Simulation summary

An O atom (bonded to 3 In; to 4 In without the defect; 2.44 Å from the defect) at an O vacancy with one H 2.8 Å away (charge -1; as H on metal; the missing O was bonded to 3 In and 1 Ga; the metals nearest to the vacant site are Ga at 1.4 Å, In at 2.0 Å, In at 2.5 Å, In at 3.6 Å and Ga at 3.9 Å) in amorphous In-Ga-Zn oxide (In:Ga:Zn = 3:1:1) was studied in r²SCAN (remark: not checked against measurements; a learned potential made the glass; metals trap two of the electrons, and in HSE06 such forms are almost never as stable as charge +1; without the cell's charged background, about 0.2 eV higher per unit of positive charge; with the core hole its sign may differ), where its initial-state O 1s core-level binding energy shift relative to the O average in the defect-free film equals -0.67 eV and its initial-state O 1s core-level shift (CLS) from the same atom's binding energy in the pristine structure equals -0.37 eV.
An O atom (of a hydroxyl; neighbours Ga at 2.00 Å (which has 5 O), Zn at 2.00 Å (4 O), Zn at 2.12 Å (4 O); H at 0.981 Å; 0.98 Å from the defect) at interstitial H (charge -1; as a hydroxyl; nearest metals Zn at 2.4 Å, Ga at 2.5 Å, Zn at 2.6 Å, Ga at 2.6 Å and In at 3.1 Å) in In-Ga-Zn oxide (amorphous, 1:4:1 metal atomic ratio) was studied in r²SCAN (remark: not checked against measurements; a learned potential made the glass; metals trap two of the electrons, and in HSE06 such forms are almost never as stable as charge +1; includes a lasting rearrangement of the glass; without the cell's charged background, about 0.2 eV higher per unit of positive charge; with the core hole its sign may differ), where its initial-state O 1s core-level binding energy shift relative to the O average in the defect-free film equals 0.61 eV and its initial-state O 1s core-level shift (CLS) from the same atom's binding energy in the pristine structure equals 1.06 eV.